L12 ZrPt3 (Pm-3m), interstitial H by DFT (r2SCAN) → interstitial hydrogen binding energy -1.35 eV, relaxation volume of one H interstitial 4.2 Å³, change in total magnetization of the cell upon insertion of one H atom 0.00 μB